First-principles data

Compound & Space group & System & Method & Result & experiment \\
\hline
2H-SiC & P63mc & +1.2% uniaxial strain along [1-100] & GGA-PBEsol & calculated energy band gap 2.11 eV & unstrained SiC (2H, P63mc): band gap = 3.2 eV \\
WVSn2S8 & C2/m & +0.75% uniaxial strain along [010] & GGA-PBEsol & volume 21.8 Å3/atom & - \\